First-principles data

monoclinic CoPdSi2 [#4], +2.4% strain applied along the [100] axis by DFT-PBEsol → volume per atom 12.3 Å³ per atom